We ran r2SCAN on a freestanding 0.81-nm-thick (112)-oriented thin film of Pt₂Si (I4/mmm, no. 139) (4 atomic layers) and found that its relaxed interlayer spacing (layers 1 and 2 from the top) is 1.983 Å, its relaxed interlayer spacing (layers 2 and 3 from the top) is 2.004 Å and its relaxed interlayer spacing (layers 3 and 4 from the top) is 1.983 Å.
When one impact of a neutral 25 eV Ar atom on α-quartz SiO₂(0001) slab carrying 9.7 geminal silanols per nm², onto which 2.8 HF per nm² were placed (incident along the normal, aimed at a point 0.1 Å from the highest Si atom, on a line that passes 1.57 Å from H 1.6 Å above the top and 1.78 Å from O 1.6 Å above the top, slab at 0 K) is calculated with r2SCAN (remark: not checked against measurements; one trajectory, not a mean), the lasting energy change (of the relaxed slab and whatever left it, at rest, over the untouched slab and the free projectile) is 1.22 eV.